Task: estimate the ωB97M-V/SMD//B3LYP-D4 result for the second intermediate in the aqueous cleavage of the B-N bond of B(OH)2-NHB(NH2)2 (a cluster model of boron nitride) by OH⁻ (3 further explicit waters, etchant at 1 mol/L, associative path; at this point: adduct).
Answer: B-N Wiberg bond order (bond to the leaving group) 0.51, intrinsic atomic orbital charge on the central B 0.87 e and intrinsic atomic orbital charge on the leaving N -0.75 e

Task: estimate the ωB97M-V/SMD//B3LYP-D4 result for the second transition state in the aqueous cleavage of the B-N bond of B(OH)2-NHBH2 (a cluster model of boron nitride) by HF (3 further explicit waters, etchant at 1 mol/L, associative path; at this point: H transfer).
Answer: B-N Wiberg bond order (bond to the leaving group) 0.65, intrinsic atomic orbital charge on the central B 0.93 e and intrinsic atomic orbital charge on the leaving N -0.82 e

Q: What does ωB97M-V/SMD//B3LYP-D4 give for the first transition state in the aqueous cleavage of the B-N bond of B(OH)2-NHB(NH2)2 (a cluster model of boron nitride) by F⁻ (3 further explicit waters, etchant at 1 mol/L, associative path; at this point: B-F forms)?
A: The B-N Wiberg bond order (bond to the leaving group) is 0.92, the intrinsic atomic orbital charge on the central B is 0.87 e, the intrinsic atomic orbital charge on the leaving N is -0.86 e and the B-F Wiberg bond order (forming bond) is 0.27.

Q: What does ωB97M-V/SMD//B3LYP-D4 give for the first saddle point along the B–N bond-breaking path for B(OH)2-NHSiH3 (SiBN cluster model) + HF + H3O⁺ in water (3 further explicit waters, etchant at 1 mol/L, its parts already together, associative path; at this point: B-F forms and H transfer)?
A: The B-N Wiberg bond order (bond to the leaving group) is 0.72, the intrinsic atomic orbital charge on the central B is 0.93 e, the intrinsic atomic orbital charge on the leaving N is -0.84 e and the B-F Wiberg bond order (forming bond) is 0.18.

Q: What does ωB97M-V/SMD//B3LYP-D4 give for the first transition state in the aqueous cleavage of the B-N bond of B(OH)2-NHBH2 (a cluster model of boron nitride) by F⁻ (3 further explicit waters, etchant at 1 mol/L, associative path; at this point: B-F forms)?
A: The B-N Wiberg bond order (bond to the leaving group) is 0.83, the intrinsic atomic orbital charge on the central B is 0.89 e, the intrinsic atomic orbital charge on the leaving N is -0.83 e and the B-F Wiberg bond order (forming bond) is 0.25.

Q: What does ωB97M-V/SMD//B3LYP-D4 give for the third transition state in the aqueous cleavage of the B-N bond of B(OH)2-NHSiH3 (a cluster model of SiBN) by water (helped by H3PO4) (3 further explicit waters, etchant at 1 mol/L, associative path; at this point: B-N breaks)?
A: The B-N Wiberg bond order (bond to the leaving group) is 0.23, the intrinsic atomic orbital charge on the central B is 0.92 e and the intrinsic atomic orbital charge on the leaving N is -0.96 e.

Task: estimate the ωB97M-V/SMD//B3LYP-D4 result for the second transition state in the aqueous cleavage of the B-N bond of B(OH)2-NHBH2 (a cluster model of boron nitride) by H3PO4 (3 further explicit waters, etchant at 1 mol/L, associative path; at this point: H transfer).
Answer: B-N Wiberg bond order (bond to the leaving group) 0.78, intrinsic atomic orbital charge on the central B 0.85 e and intrinsic atomic orbital charge on the leaving N -0.83 e

Q: What does ωB97M-V/SMD//B3LYP-D4 give for the second transition state in the aqueous cleavage of the B-N bond of B(OH)2-NHB(NH2)2 (a cluster model of boron nitride) by F⁻ (3 further explicit waters, etchant at 1 mol/L, associative path; at this point: H transfer)?
A: The B-N Wiberg bond order (bond to the leaving group) is 0.68, the intrinsic atomic orbital charge on the central B is 0.91 e and the intrinsic atomic orbital charge on the leaving N is -0.82 e.

Task: estimate the ωB97M-V/SMD//B3LYP-D4 result for the third transition state in the aqueous cleavage of the B-N bond of B(NH2)(OH)-NHB(NH2)2 (a cluster model of boron nitride) by F⁻ (3 further explicit waters, etchant at 1 mol/L, associative path; at this point: B-N breaks).
Answer: B-N Wiberg bond order (bond to the leaving group) 0.23, intrinsic atomic orbital charge on the central B 0.92 e and intrinsic atomic orbital charge on the leaving N -0.81 e

Q: What does ωB97M-V/SMD//B3LYP-D4 give for the third transition state in the aqueous cleavage of the B-N bond of B(OH)2-NHBH2 (a cluster model of boron nitride) by acid hydrolysis with H3O⁺ (3 further explicit waters, etchant at 1 mol/L, associative path; at this point: B-N breaks and H transfer)?
A: The B-N Wiberg bond order (bond to the leaving group) is 0.36, the intrinsic atomic orbital charge on the central B is 0.94 e and the intrinsic atomic orbital charge on the leaving N is -0.77 e.

Task: estimate the ωB97M-V/SMD//B3LYP-D4 result for the first transition state in the aqueous cleavage of the B-N bond of B(NH2)(OH)-NHB(NH2)2 (a cluster model of boron nitride) by acid hydrolysis with H3O⁺ (3 further explicit waters, etchant at 1 mol/L, associative path; at this point: B-O forms).
Answer: B-N Wiberg bond order (bond to the leaving group) 1.03, intrinsic atomic orbital charge on the central B 0.86 e, intrinsic atomic orbital charge on the leaving N -0.85 e and B-O Wiberg bond order (forming bond) 0.25

Task: estimate the ωB97M-V/SMD//B3LYP-D4 result for the second transition state in the aqueous cleavage of the B-N bond of B(OH)2-NHBH2 (a cluster model of boron nitride) by OH⁻ (3 further explicit waters, etchant at 1 mol/L, associative path; at this point: B-N breaks and H transfer).
Answer: B-N Wiberg bond order (bond to the leaving group) 0.51, intrinsic atomic orbital charge on the central B 0.87 e and intrinsic atomic orbital charge on the leaving N -0.82 e